tetragonal TaNi2Al5 (I4/mmm, tetragonal) / DFT-r2SCAN / bulk modulus: 154 GPa
Ta4CoC2 (Cmcm) / DFT-r2SCAN / bulk modulus: 268 GPa